pristine tantalum (110) substrate, surface Ta atom (bonded to 10 Ta, and to O of the adsorbate; level with the adsorbate-free surface's top heavy atom; one of 2 alike) beside intact adsorbed acetic acid, at a coverage of 0.81/nm²; r2SCAN+rVV10 (remark: at best metastable, as a reacted form is lower); shortest Ta–Ta bond length: 2.77 Å; largest bond length d(Ta–Ta): 3.33 Å; Ta–O(ads) bond length: 2.13 Å